Relaxed structures from a DFT study of an ordered monolayer of the carboxylic acid C12H25NO2 (R-COOH → RCOO* + ½ H2, R = 11-aminoundecyl) on bare Cu(100)

They can include metastable forms, forms that only their symmetry keeps from distorting, and reference structures, such as a clean host or a free molecule. Many lattices were held, and may come from another functional. Learned potentials proposed many of the starting structures, and made any amorphous part.

A slab (24 C, 24 Cu, 48 H, 2 N and 4 O atoms), relaxed in rev-vdW-DF2 with the first 12 atoms held:
102
Lattice="2.5175 7.5525 0 -5.035 0 0 0 0 42" pbc="T T F"
Cu -3.776 1.259 1
Cu -1.259 1.259 1
Cu -1.259 3.776 1
Cu 1.259 3.776 1
Cu -1.259 6.294 1
Cu 1.259 6.294 1
Cu -2.518 0 2.78
Cu 0 0 2.78
Cu -2.518 2.518 2.78
Cu 0 2.518 2.78
Cu -2.517 5.035 2.78
Cu 0 5.035 2.78
Cu -1.269 3.756 4.636
Cu 1.234 3.766 4.632
Cu -1.243 6.304 4.614
Cu 1.278 6.311 4.616
Cu -3.779 1.259 4.66
Cu -1.249 1.26 4.677
Cu -2.521 5.01 6.332
Cu -2.46 0.032 6.423
Cu 0.005 5.028 6.437
Cu -2.571 2.532 6.528
Cu -0.067 2.545 6.472
Cu -2.47 7.54 6.518
O -0.009 6.371 8.053
O 0.016 2.796 8.425
O -2.833 2.203 8.469
O -2.123 7.061 8.471
C -1.044 6.507 8.828
C -3.963 2.412 9.027
H -0.347 5.001 10.133
C -0.874 5.967 10.228
H -0.924 1.204 10.547
C -4.039 2.187 10.524
H -2.805 5.071 10.546
H -0.157 6.642 10.738
H -3.407 1.313 10.752
H -1.007 2.919 10.904
H -3.529 3.042 11.009
C -2.161 5.829 11.032
H -2.726 6.775 10.984
C -0.408 2.011 11.098
H -1.314 4.517 12.545
C -1.902 5.453 12.492
C -0.351 1.711 12.598
H -2.25 0.682 12.783
H 0.268 0.808 12.767
H 1.224 4.5 12.846
H -1.267 6.23 12.962
H -2.336 2.412 13.119
H 0.186 2.532 13.114
H 1.247 6.224 13.213
C -1.708 1.515 13.274
C -3.189 5.297 13.299
C -1.584 1.23 14.772
C -2.961 4.98 14.778
H -0.956 0.331 14.925
H -2.356 4.059 14.874
H -3.477 0.207 15.01
H 0.17 4.007 15.095
H -2.355 5.785 15.238
H -3.55 1.939 15.34
H -1.031 2.06 15.255
H 0.159 5.736 15.439
C -2.921 1.039 15.486
C 0.768 4.819 15.555
C -2.771 0.76 16.982
C 0.959 4.523 17.043
H 0.374 7.413 17.128
H -3.46 3.612 17.165
H -2.143 7.294 17.232
H -0.939 3.528 17.307
H -2.21 1.591 17.454
H 1.54 5.342 17.511
H 0.304 1.473 17.564
C -4.102 0.573 17.707
H -0.984 5.256 17.65
C -0.365 4.347 17.784
C -3.949 0.29 19.203
C -0.212 4.053 19.277
H -0.769 6.968 19.348
H 0.437 3.169 19.418
H 1.756 6.727 19.43
H -2.076 2.963 19.485
H -3.439 1.142 19.693
H -0.917 0.905 19.756
H -2.209 4.693 19.818
H 0.308 4.896 19.773
C -0.248 0.034 19.901
C -1.555 3.812 19.965
C 2.418 7.313 21.393
C -1.429 3.53 21.458
H -1.929 6.462 21.544
H -0.776 2.654 21.615
H -2.073 0.168 21.83
H -4.656 0.644 21.869
H -3.382 4.027 21.89
H -0.921 4.393 21.941
N -2.753 3.229 22.032
N 1.114 6.958 21.982
H -2.682 3.093 23.044
H 1.198 6.847 22.996

A slab (24 C, 24 Cu, 48 H, 2 N and 4 O atoms), relaxed in rev-vdW-DF2 with the first 12 atoms held:
102
Lattice="2.5175 7.5525 0 -5.035 0 0 0 0 42" pbc="T T F"
Cu -3.776 1.259 1
Cu -1.259 1.259 1
Cu -1.259 3.776 1
Cu 1.259 3.776 1
Cu -1.259 6.294 1
Cu 1.259 6.294 1
Cu -2.518 0 2.78
Cu 0 0 2.78
Cu -2.518 2.518 2.78
Cu 0 2.518 2.78
Cu -2.517 5.035 2.78
Cu 0 5.035 2.78
Cu -1.246 1.262 4.65
Cu -1.224 3.79 4.626
Cu 1.262 3.786 4.615
Cu -1.303 6.287 4.647
Cu 1.254 6.288 4.629
Cu -3.782 1.247 4.655
Cu -2.572 0.027 6.422
Cu -2.451 2.491 6.388
Cu -0.009 5.074 6.442
Cu 0.043 2.548 6.464
Cu -2.53 4.985 6.454
Cu 2.471 7.545 6.505
O -2.547 3.647 8.165
O 0.055 6.467 8.163
O 0.386 2.824 8.409
O 2.146 7.289 8.466
C -3.509 3.131 8.863
C 1.075 6.767 8.9
H -2.503 1.942 10.281
C -3.204 2.801 10.31
H -0.861 5.371 10.431
C 0.999 6.474 10.382
H 0.073 1.617 10.637
H 1.661 5.607 10.561
H -2.622 3.629 10.751
H -1.039 7.089 10.77
H 1.49 7.315 10.903
C -0.389 6.217 10.965
C 0.585 2.467 11.122
H -0.122 3.314 11.055
C -0.293 5.939 12.467
C -4.175 2.153 12.59
H 0.351 5.053 12.635
H -3.523 1.261 12.675
H -2.17 4.882 12.707
H -0.995 1.09 12.906
H -2.272 6.616 13.029
H 0.237 6.78 12.958
H -3.609 2.984 13.056
H -1.086 2.817 13.242
C -1.629 5.727 13.176
C -0.436 1.929 13.366
C -1.468 5.458 14.674
H -0.837 4.56 14.822
C -0.246 1.651 14.855
H -4.651 0.751 14.991
H -3.357 4.438 14.957
H -2.134 0.634 15.13
H -0.906 6.294 15.135
H 0.32 2.485 15.317
H 1.612 6.173 15.269
H -2.199 2.368 15.442
C -2.792 5.275 15.414
C -1.571 1.469 15.593
C -2.622 5.011 16.911
C -1.414 1.203 17.089
H -1.991 4.113 17.058
H -0.787 0.304 17.242
H 0.527 3.992 17.186
H -3.305 0.19 17.336
H -2.059 5.848 17.369
H 0.458 5.726 17.505
H -3.375 1.923 17.65
H -0.854 2.039 17.553
C 1.088 4.828 17.65
C -2.749 1.024 17.809
C 1.252 4.556 19.145
C -2.615 0.757 19.308
H -3.12 3.683 19.292
H -0.593 3.442 19.392
H -1.965 7.223 19.507
H 0.553 7.43 19.473
H 1.764 5.413 19.625
H -0.747 5.175 19.706
H 0.417 1.403 19.819
H -2.103 1.609 19.795
C -0.078 4.306 19.854
C -3.965 0.524 19.984
C 0.081 4.043 21.347
C -3.859 0.26 21.481
H 0.781 3.201 21.499
H -0.704 6.927 21.656
H -1.898 4.421 21.787
H 0.548 4.936 21.817
H -0.767 0.804 21.897
N -1.216 3.67 21.943
H -3.338 1.12 21.958
N 2.36 7.544 22.046
H -1.127 3.571 22.958
H 2.42 7.408 23.059

A slab (24 C, 24 Cu, 48 H, 2 N and 4 O atoms), relaxed in rev-vdW-DF2 with the first 12 atoms held:
102
Lattice="5.035 0 0 0 7.5525 0 0 0 42" pbc="T T F"
Cu 1.259 1.259 1
Cu 3.776 1.259 1
Cu 1.259 3.776 1
Cu 3.776 3.776 1
Cu 1.259 6.294 1
Cu 3.776 6.294 1
Cu 0 0 2.78
Cu 2.518 0 2.78
Cu 0 2.518 2.78
Cu 2.518 2.518 2.78
Cu 0 5.035 2.78
Cu 2.518 5.035 2.78
Cu 1.26 1.257 4.628
Cu 3.755 1.259 4.614
Cu 1.238 3.776 4.614
Cu 3.778 3.777 4.628
Cu 1.281 6.305 4.651
Cu 3.799 6.282 4.651
Cu 0.041 0.001 6.426
Cu 2.441 2.535 6.415
Cu 4.958 2.498 6.412
Cu 2.559 5.035 6.425
Cu 0.028 5.042 6.469
Cu 2.544 7.547 6.467
O 4.897 1.041 8.193
O 2.379 3.961 8.181
O 2.84 0.119 8.434
O 0.325 4.884 8.435
C 3.868 0.698 8.897
C 1.35 4.296 8.89
C 3.898 1.059 10.366
H 3.738 2.155 10.402
H 1.222 2.815 10.373
C 1.379 3.912 10.353
H 1.885 0.394 10.726
H 4.922 0.89 10.739
H 2.401 4.079 10.731
H 4.397 4.558 10.721
C 2.866 0.339 11.229
C 0.342 4.615 11.225
H 0.585 5.693 11.288
H 3.117 6.816 11.283
H 0.015 2.934 12.545
C 2.777 0.932 12.635
H 2.531 2.009 12.56
C 0.256 4.012 12.627
H 0.765 0.244 13.016
H 3.274 4.686 13.012
H 3.769 0.885 13.125
H 1.247 4.061 13.118
C 1.746 0.245 13.53
C 4.256 4.69 13.524
H 4.523 5.756 13.658
H 2.02 6.734 13.664
H 1.327 1.979 14.754
H 3.846 2.955 14.75
C 1.601 0.916 14.897
C 4.116 4.019 14.892
H 4.626 0.228 15.294
H 2.105 4.701 15.293
H 2.584 0.924 15.407
H 0.066 4.016 15.398
C 0.572 0.246 15.807
C 3.087 4.687 15.803
H 3.364 5.748 15.957
H 0.852 6.739 15.962
H 0.14 1.994 17.012
H 2.664 2.94 17.014
C 0.42 0.934 17.164
C 2.94 4.001 17.163
H 3.439 0.266 17.575
H 0.924 4.665 17.574
H 1.401 0.951 17.678
H 3.922 3.991 17.675
C 4.429 0.256 18.071
C 1.914 4.678 18.07
H 2.18 5.747 18.183
H 4.698 6.74 18.185
H 3.997 1.945 19.367
H 1.485 2.989 19.367
C 4.311 0.888 19.46
C 1.797 4.047 19.459
H 2.331 0.153 19.938
H 0.276 0.906 19.936
H 2.797 4.032 19.935
H 4.85 4.777 19.937
C 3.35 0.122 20.369
C 0.834 4.811 20.367
H 1.126 5.876 20.383
H 3.645 6.611 20.387
C 3.32 0.628 21.81
H 2.777 1.599 21.849
H 0.266 3.336 21.85
C 0.806 4.308 21.809
H 4.358 0.833 22.134
H 1.844 4.107 22.133
H 4.324 5.617 22.496
H 1.807 6.869 22.498
N 0.258 5.332 22.707
N 2.776 7.156 22.709
H 0.262 5.005 23.676
H 2.777 7.484 23.678

A slab (24 C, 28 Cu, 48 H, 2 N and 4 O atoms), relaxed in rev-vdW-DF2 with the first 14 atoms held:
106
Lattice="-7.5525 2.5175 0 -2.5175 -5.035 0 0 0 42" pbc="T T F"
Cu -3.776 -3.776 1
Cu -8.811 -1.259 1
Cu -6.294 -1.259 1
Cu -3.776 -1.259 1
Cu -1.259 -1.259 1
Cu -6.294 1.259 1
Cu -3.776 1.259 1
Cu -7.553 -2.517 2.78
Cu -5.035 -2.518 2.78
Cu -2.518 -2.518 2.78
Cu -7.553 0 2.78
Cu -5.035 0 2.78
Cu -2.518 0 2.78
Cu 0 0 2.78
Cu -6.273 -3.762 4.65
Cu -8.821 -1.27 4.63
Cu -6.298 -1.269 4.615
Cu -3.771 -1.267 4.622
Cu -1.243 -1.254 4.644
Cu -3.798 -3.785 4.664
Cu -6.303 1.278 4.651
Cu -5.041 0.025 6.338
Cu -2.499 -2.53 6.366
Cu -7.547 -2.556 6.457
Cu -4.996 -2.499 6.517
Cu -7.548 -0.001 6.453
Cu -2.569 -0.035 6.487
Cu -0.009 -0.019 6.499
O -7.407 -1.349 8.108
O -2.458 -0.024 8.445
O -2.708 -4.946 8.458
O -5.247 -1.932 8.452
C -6.33 -1.399 8.835
C -1.332 0.148 9.023
C -6.444 -0.802 10.22
H -7.198 0.003 10.17
H -4.733 0.521 10.228
C -3.894 -4.569 10.502
H -2.308 -3.109 10.455
H -4.741 -3.877 10.648
H -4.381 -1.104 10.813
C -5.141 -0.302 10.845
H -6.892 -1.593 10.855
H -9.339 -2.195 10.972
H -1.655 -0.464 11.036
C -2.608 -3.979 11.069
C -5.369 0.164 12.285
H -6.169 0.932 12.302
H -6.268 -3.435 12.405
C -2.784 -3.559 12.526
H -3.595 -2.807 12.594
H -1.148 -2.139 12.562
H -5.761 -0.684 12.883
H -3.313 -0.027 12.939
C -4.125 0.725 12.974
H -3.132 -4.427 13.122
H -8.269 -1.234 13.144
C -1.521 -2.989 13.167
C -4.371 1.136 14.428
H -7.706 -3.152 14.467
C -1.748 -2.528 14.606
H -5.289 -2.444 14.562
H -2.554 -1.767 14.622
H -7.674 1.417 14.693
H -4.738 0.26 14.997
H -4.827 -4.072 15.069
C -5.649 -3.33 15.121
H -2.131 -3.379 15.205
H -7.248 -0.197 15.274
C -8.056 0.561 15.284
C -5.887 -2.943 16.582
H -6.709 -2.202 16.64
H -4.29 -1.486 16.712
C -0.769 -1.508 16.72
H -1.597 -0.772 16.726
H -9.281 -2.53 16.855
H -3.725 1.205 17.143
H -3.822 -3.116 17.209
C -4.644 -2.376 17.27
H -8.689 0.145 17.306
H -6.267 0.9 17.406
C -7.11 1.619 17.425
C -4.871 -1.998 18.735
H -5.699 -1.264 18.8
H -3.287 -0.514 18.858
H -0.774 0.126 18.896
C -7.411 2.022 18.869
H -8.602 -1.3 18.993
H -5.201 -2.895 19.296
H -2.791 -2.151 19.305
C -3.62 -1.422 19.396
H -7.853 -2.827 19.488
C -8.793 -2.242 19.543
H -7.646 1.118 19.463
C -3.806 -1.078 20.87
C -9.099 -1.906 20.999
H -4.571 -0.283 20.968
H -2.559 -3.988 21.072
H -7.176 -1.239 21.348
H -4.204 -1.975 21.395
H -1.822 -1.3 21.377
N -2.547 -0.573 21.436
N -8.134 -0.917 21.523
H -6.605 2.186 21.585
H -2.661 -0.347 22.427
H -8.225 -0.832 22.539

A slab (24 C, 28 Cu, 48 H, 2 N and 4 O atoms), relaxed in rev-vdW-DF2 with the first 14 atoms held:
106
Lattice="-7.5525 2.5175 0 -2.5175 -5.035 0 0 0 42" pbc="T T F"
Cu -3.776 -3.776 1
Cu -8.811 -1.259 1
Cu -6.294 -1.259 1
Cu -3.776 -1.259 1
Cu -1.259 -1.259 1
Cu -6.294 1.259 1
Cu -3.776 1.259 1
Cu -7.553 -2.517 2.78
Cu -5.035 -2.518 2.78
Cu -2.518 -2.518 2.78
Cu -7.553 0 2.78
Cu -5.035 0 2.78
Cu -2.518 0 2.78
Cu 0 0 2.78
Cu -3.786 -3.786 4.631
Cu -8.818 -1.271 4.617
Cu -6.286 -1.268 4.625
Cu -3.764 -1.249 4.647
Cu -1.268 -1.235 4.653
Cu -3.8 1.246 4.663
Cu -6.272 1.271 4.652
Cu -7.555 0.023 6.327
Cu -5.02 -2.526 6.366
Cu -2.519 -2.503 6.447
Cu -7.515 -2.516 6.51
Cu -5.087 -0.043 6.522
Cu -2.531 -0.005 6.501
Cu -7.55 2.481 6.474
O -2.351 -3.817 8.094
O -7.77 -1.961 8.436
O -4.952 -0.032 8.493
O -2.693 0.164 8.452
C -8.791 -1.291 8.77
C -3.82 0.159 9.051
H -8.475 0.635 9.524
C -8.728 -0.358 9.956
H -2.192 -2.77 10.372
H -6.744 -0.962 10.537
H -4.925 -3.014 10.608
C -3.817 0.389 10.551
H -1.669 0.428 10.786
H -4.708 0.994 10.792
C -7.706 -0.733 11.026
H -3.98 -0.598 11.028
C -5.059 -4.001 11.09
H -8.034 -1.659 11.539
H -7.1 1.274 11.539
C -7.518 0.384 12.053
H -0.949 -1.818 12.454
C -5.081 -3.843 12.609
H -3.626 -2.243 12.709
H -5.652 -0.41 12.818
H -2.933 -3.864 12.87
H -5.944 -3.215 12.908
H -2.73 0.201 13.078
C -3.795 -3.236 13.171
C -6.606 -0.011 13.215
H -8.35 -3.066 13.615
H -7.073 -0.845 13.776
C -6.309 1.14 14.176
H -7.261 1.547 14.57
C -3.808 -3.087 14.692
H -2.368 -1.477 14.809
H -1.657 -3.093 14.949
H -4.673 -2.464 14.992
H -4.465 0.309 14.95
H -3.974 -4.082 15.153
C -2.525 -2.478 15.259
C -5.409 0.735 15.344
H -7.092 -2.341 15.728
H -5.897 -0.081 15.913
C -7.603 -3.147 16.293
H -8.545 -2.704 16.673
C -2.539 -2.35 16.782
H -1.184 -0.672 16.921
H -7.94 0.268 17.03
H -3.43 -1.768 17.091
H -3.283 0.995 17.091
H -2.661 -3.356 17.23
C -1.285 -1.688 17.355
C -6.728 -3.569 17.473
H -5.826 -1.638 17.825
H -4.736 0.68 18.051
C -6.36 -2.416 18.407
H -7.28 -1.941 18.796
C -1.303 -1.586 18.88
H -2.73 -4.76 19.036
H -6.734 1.359 19.138
H -4.6 -3.41 19.201
H -2.264 -1.139 19.199
H -8.833 -0.084 19.319
C -7.712 1.768 19.452
C -5.483 -2.86 19.577
H -4.409 -1.005 19.813
H -6.053 -3.568 20.212
C -5.003 -1.697 20.436
H -5.883 -1.127 20.802
C -7.745 1.864 20.977
H -2.206 -3.738 21.327
H -1.243 -0.459 21.295
H -7.461 0.889 21.411
N -4.125 -2.178 21.521
N -9.324 -2.144 21.459
H -3.744 -1.387 22.048
H -4.672 -2.732 22.186
H -9.178 -2.246 22.466

A slab (24 C, 28 Cu, 48 H, 2 N and 4 O atoms), relaxed in rev-vdW-DF2 with the first 14 atoms held:
106
Lattice="-7.5525 2.5175 0 -2.5175 -5.035 0 0 0 42" pbc="T T F"
Cu -3.776 -3.776 1
Cu -8.811 -1.259 1
Cu -6.294 -1.259 1
Cu -3.776 -1.259 1
Cu -1.259 -1.259 1
Cu -6.294 1.259 1
Cu -3.776 1.259 1
Cu -7.553 -2.517 2.78
Cu -5.035 -2.518 2.78
Cu -2.518 -2.518 2.78
Cu -7.553 0 2.78
Cu -5.035 0 2.78
Cu -2.518 0 2.78
Cu 0 0 2.78
Cu -6.274 -3.762 4.65
Cu -8.822 -1.27 4.63
Cu -6.299 -1.269 4.615
Cu -3.771 -1.268 4.621
Cu -1.242 -1.253 4.644
Cu -3.798 -3.786 4.664
Cu -6.302 1.279 4.655
Cu -5.039 0.021 6.342
Cu -2.501 -2.529 6.365
Cu -7.549 -2.555 6.459
Cu -4.999 -2.506 6.517
Cu -7.55 0.002 6.454
Cu -2.566 -0.038 6.485
Cu -0.009 -0.015 6.505
O -7.411 -1.331 8.107
O -5.235 -1.86 8.436
O -2.458 0.04 8.442
O -2.707 -4.93 8.468
C -6.326 -1.348 8.823
C -1.333 0.204 9.025
H -7.194 0.074 10.138
C -6.442 -0.732 10.201
H -4.726 0.583 10.198
H -2.31 -3.01 10.412
C -3.899 -4.466 10.493
H -4.744 -3.767 10.613
H -6.897 -1.514 10.843
H -4.385 -1.031 10.815
C -5.142 -0.227 10.826
C -2.614 -3.861 11.05
H -9.346 -2.081 10.979
H -1.666 -0.342 11.056
H -6.282 -3.323 12.343
C -5.378 0.27 12.257
H -6.181 1.034 12.253
C -2.798 -3.399 12.494
H -3.608 -2.643 12.534
H -1.156 -1.985 12.504
H -5.768 -0.567 12.871
H -3.324 0.104 12.927
C -4.139 0.854 12.936
H -3.156 -4.248 13.111
C -1.539 -2.816 13.13
H -8.29 -1.063 13.137
H -7.734 -2.986 14.387
C -4.393 1.309 14.375
H -5.32 -2.258 14.463
H -2.583 -1.553 14.542
C -1.776 -2.313 14.553
H -7.702 1.635 14.605
H -4.853 -3.862 15.036
H -4.756 0.448 14.972
C -5.679 -3.124 15.054
H -2.161 -3.145 15.174
H -7.28 0.04 15.239
C -8.088 0.798 15.22
C -5.929 -2.682 16.497
H -6.749 -1.937 16.519
H -4.331 -1.223 16.586
C -0.808 -1.228 16.641
H -1.63 -0.485 16.62
H -9.311 -2.257 16.75
H -6.291 -3.547 17.087
H -3.867 -2.837 17.134
C -4.689 -2.094 17.17
H -1.188 -2.073 17.247
H -6.308 1.18 17.327
C -7.146 1.905 17.335
C -4.915 -1.672 18.623
H -5.734 -0.926 18.666
H -3.319 -0.197 18.713
H -3.318 -4.593 18.793
C -7.441 2.333 18.773
H -8.619 -0.998 18.861
H -5.256 -2.548 19.209
H -2.836 -1.83 19.19
C -3.657 -1.092 19.269
H -7.88 -2.521 19.38
C -8.815 -1.928 19.428
H -7.68 1.439 19.381
C -3.84 -0.723 20.736
H -4.605 0.074 20.823
H -2.568 -3.638 20.95
C -9.111 -1.563 20.88
H -7.182 -0.898 21.193
H -1.85 -0.931 21.23
H -4.237 -1.612 21.277
N -2.58 -0.208 21.292
N -8.136 -0.571 21.378
H -9.135 -2.495 21.483
H -2.688 0.021 22.283
H -8.213 -0.474 22.394

A slab (12 C, 16 Cu, 24 H, 1 N and 2 O atoms), relaxed in rev-vdW-DF2 with the first 8 atoms held:
55
Lattice="5.035 0 0 0 5.035 0 0 0 42" pbc="T T F"
Cu 1.259 1.259 1
Cu 3.776 1.259 1
Cu 1.259 3.776 1
Cu 3.776 3.776 1
Cu 0 0 2.78
Cu 2.518 0 2.78
Cu 0 2.518 2.78
Cu 2.518 2.518 2.78
Cu 3.785 1.269 4.645
Cu 1.261 3.758 4.628
Cu 3.775 3.763 4.626
Cu 1.246 1.28 4.658
Cu 2.499 5.034 6.332
Cu 0 0.03 6.454
Cu 0.015 2.493 6.469
Cu 2.526 2.469 6.541
O 4.879 3.729 8.089
O 2.79 2.975 8.502
C 3.774 3.73 8.773
H 2.952 0.48 9.522
H 0.394 0.866 9.509
C 3.647 4.733 9.894
C 4.956 0.333 10.355
H 0.628 4.572 10.649
H 3.115 4.243 10.728
H 4.069 2.116 11.206
H 1.546 2.401 11.224
C 4.746 1.3 11.52
C 1.017 1.887 12.051
H 4.221 0.779 12.346
H 1.684 1.062 12.37
H 0.178 3.696 12.9
H 2.693 3.901 12.989
C 0.817 2.851 13.22
C 2.126 3.391 13.793
H 0.252 2.338 14.024
H 2.762 2.544 14.114
H 1.286 0.161 14.645
H 3.79 0.4 14.673
C 1.937 4.358 14.963
C 3.256 4.915 15.494
H 1.397 3.851 15.786
H 3.916 4.081 15.796
H 4.903 1.968 16.321
H 2.404 1.664 16.378
C 3.085 0.842 16.669
C 4.412 1.426 17.151
H 0.061 0.603 17.434
H 2.581 0.308 17.5
H 3.54 3.184 18.06
C 4.255 2.384 18.326
N 0.507 3.019 18.654
H 1.214 2.305 18.849
H 3.807 1.829 19.183
H 0.426 3.595 19.496

A slab (12 C, 16 Cu, 24 H, 1 N and 2 O atoms), relaxed in rev-vdW-DF2 with the first 8 atoms held:
55
Lattice="5.035 0 0 0 5.035 0 0 0 42" pbc="T T F"
Cu 1.259 1.259 1
Cu 3.776 1.259 1
Cu 1.259 3.776 1
Cu 3.776 3.776 1
Cu 0 0 2.78
Cu 2.518 0 2.78
Cu 0 2.518 2.78
Cu 2.518 2.518 2.78
Cu 3.785 1.269 4.646
Cu 1.262 3.757 4.627
Cu 3.775 3.762 4.625
Cu 1.247 1.28 4.658
Cu 2.501 5.033 6.331
Cu 0.004 0.028 6.451
Cu 0.014 2.491 6.465
Cu 2.525 2.468 6.543
O 4.884 3.722 8.085
O 2.786 2.998 8.505
C 3.782 3.736 8.772
H 2.978 0.491 9.536
H 0.417 0.878 9.478
C 3.677 4.743 9.894
C 4.997 0.339 10.331
H 0.676 4.575 10.602
H 3.161 4.255 10.739
H 4.131 2.118 11.208
H 1.609 2.401 11.181
C 4.814 1.299 11.505
C 1.094 1.886 12.016
H 4.304 0.774 12.338
H 1.765 1.06 12.325
H 0.262 3.693 12.877
H 2.78 3.904 12.942
C 0.907 2.849 13.189
C 2.22 3.393 13.751
H 0.352 2.334 13.998
H 2.861 2.547 14.066
H 1.385 0.162 14.608
H 3.888 0.405 14.622
C 2.038 4.359 14.922
C 3.362 4.916 15.445
H 1.505 3.851 15.749
H 4.025 4.079 15.736
H 2.524 1.663 16.346
H 5.02 1.96 16.266
C 3.204 0.837 16.627
C 4.538 1.414 17.098
H 0.188 0.586 17.366
H 2.706 0.299 17.46
H 3.685 3.168 18.031
C 4.402 2.365 18.282
N 0.66 2.996 18.59
H 1.369 2.278 18.77
H 3.968 1.805 19.142
H 0.596 3.569 19.436

A slab (12 C, 16 Cu, 24 H, 1 N and 2 O atoms), relaxed in rev-vdW-DF2 with the first 8 atoms held:
55
Lattice="2.5175 5.035 0 -5.035 0 0 0 0 42" pbc="T T F"
Cu -3.776 1.259 1
Cu -1.259 1.259 1
Cu -1.259 3.776 1
Cu 1.259 3.776 1
Cu -2.518 0 2.78
Cu 0 0 2.78
Cu -2.518 2.518 2.78
Cu 0 2.518 2.78
Cu -3.78 1.278 4.638
Cu -1.256 1.27 4.625
Cu -1.277 3.76 4.649
Cu 1.276 3.753 4.669
Cu -0.016 5.021 6.338
Cu -2.515 2.535 6.535
Cu 0.01 2.576 6.488
Cu -2.509 5.018 6.455
O -0.135 1.317 8.088
O -2.276 1.918 8.478
C -1.252 1.226 8.751
H -0.71 4.407 9.477
H 1.834 4.373 9.524
C -1.272 0.208 9.868
C -0.138 4.803 10.338
H -3.221 0.644 10.704
H -0.694 0.639 10.707
H 0.506 2.858 11.022
H -2.005 2.877 11.228
C -0.026 3.74 11.434
C -1.363 3.299 12.026
H 0.618 4.125 12.25
H -1.902 4.188 12.412
H -0.65 1.397 12.783
H -3.171 1.395 12.983
C -1.203 2.282 13.157
C -2.523 1.82 13.774
H -0.563 2.716 13.949
H -3.069 2.698 14.173
H 0.719 4.943 14.482
H -1.795 4.954 14.743
C -2.336 0.789 14.887
C -3.644 0.326 15.527
H -1.674 1.209 15.669
H -4.177 1.205 15.944
H -0.415 3.434 16.195
H -2.925 3.47 16.478
C -0.936 4.313 16.624
C -2.249 3.863 17.263
H -0.262 4.708 17.408
H 2.265 4.731 17.709
H -1.527 1.93 17.903
H -3.967 2.01 18.244
C -2.065 2.802 18.344
N -3.358 2.449 18.942
H -1.413 3.196 19.142
H -3.238 1.768 19.696
